First-principles data

When Y2GeSiO7 (space group Cm) is calculated with SevenNet-l3i5 (machine-learned potential), the ΔEf is -2.91 eV/atom. We ran PBE on Li2Ag3F6 (space group C2/m) and found that its ΔEf is -1.69 eV/atom. When trigonal TaSiC2 (space group P3m1) is calculated with PBEsol, the ΔEf is 0.00 eV/atom. We ran SevenNet-l3i5 (machine-learned potential) on tetragonal CdBaSb2 (space group I4/mmm) and found that its ΔEf is -0.62 eV/atom. We ran PBE+D3(BJ) on monoclinic Ca3PbO4 (space group C2/m) (remark: doubtful: it includes the strain energy of another functional's geometry) and found that its ΔEf is -2.54 eV/atom. When tetragonal Os2NbMgC4 (space group P4mm) is calculated with rSCAN (remark: doubtful: it includes the strain energy of another functional's geometry), the ΔEf is 0.44 eV/atom. When orthorhombic Ti3CN2 (space group Immm) is calculated with PET-OMat-S (machine-learned potential), the ΔEf is -1.51 eV/atom. When rhombohedral TaHfSi2 (space group R-3m) is calculated with TPSS (remark: doubtful: it includes the strain energy of another functional's geometry), the ΔEf is -0.31 eV/atom. When monoclinic TiSi2O6 (space group C2) is calculated with r²SCAN (remark: doubtful: it includes the strain energy of another functional's geometry), the ΔEf is -3.09 eV/atom. We ran r²SCAN on monoclinic Mo5TaN6 (space group C2/m) (remark: doubtful: it includes the strain energy of another functional's geometry) and found that its ΔEf is -0.61 eV/atom. When orthorhombic Sn2Ni2FeTb (space group Amm2) is calculated with PBE, the ΔEf is -0.32 eV/atom. When monoclinic ordered Sn0.5Si0.5O2 (space group P2) is calculated with SevenNet-0 (machine-learned potential), the ΔEf is -2.08 eV/atom. When hexagonal AgCo3 (space group P-6m2) is calculated with vdW-DF2 (remark: doubtful: it includes the strain energy of another functional's geometry), the ΔEf is 0.39 eV/atom. We ran PBE+D3(BJ) on trigonal ReWS3Se (space group P3m1) and found that its ΔEf is -0.59 eV/atom. When rhombohedral PdNiCoPtSi8 (space group R3m) is calculated with r2SCAN+rVV10, the ΔEf is -0.34 eV/atom. We ran SevenNet-0 (machine-learned potential) on HfTiSi2O8 (space group I-4m2) and found that its ΔEf is -3.00 eV/atom. We ran TPSS on trigonal Zr2NbN3 (space group P-3m1) and found that its ΔEf is -1.56 eV/atom. We ran PBE on monoclinic ordered Cs0.8Rb0.2F (space group C2/m) and found that its ΔEf is -2.63 eV/atom. When CdZn2O3 (space group P3m1) is calculated with r²SCAN, the ΔEf is -1.44 eV/atom. We ran MACE-MPA-0 (machine-learned potential) on a 2D form of NbSe2 and found that its ΔEf is -0.86 eV/atom. In the lab, CdSe (P63mc) shows a formation enthalpy of -136.1 kJ/mol (298 K). When wurtzite CdSe (space group P63mc) is calculated with LDA, the ΔEf is -0.54 eV/atom. We ran WC on a 2D form of SnZr3S8 (remark: doubtful: it includes the strain energy of another functional's geometry) and found that its ΔEf is -1.24 eV/atom. When orthorhombic Zn2PdRu (space group Pmm2) is calculated with LDA, the ΔEf is -0.11 eV/atom. We ran SevenNet-0 (machine-learned potential) on monoclinic ordered InGa0.5Al0.5O3 (space group Cm) and found that its ΔEf is -1.93 eV/atom.